DFT results

## a-InGaZnO (In:Ga:Zn = 2:1:1), O atom (bonded to 4 In at 2.17 to 2.24 Å), defect-free quenched configuration #3
LAK on r2SCAN geometries results
remark: such values missed their lab check; a learned potential made the glass
¹⁷O quadrupole coupling constant (C_Q): 2.31 MHz

## SiH3(NMe2) adsorbed on amorphous HfO2 with 6.7 OH per nm², coverage 0.84 per nm², intact
r2SCAN+rVV10 results
remark: one small patch, and a learned potential made the glass
q_ads (Bader, net): 0.03 e
E_vac(after adsorption) − E_vac(before adsorption): -0.24 eV